* In1 N1 Y3 (Pm-3m): DFT-PBEsol formation energy per atom -1.1 eV atom⁻¹
* In1 Pt2 Zn1 (Pmm2), at the lattice parameters of MgPt2In: HISS lowest zone-center optical phonon frequency (negative if imaginary) 23.99 cm⁻¹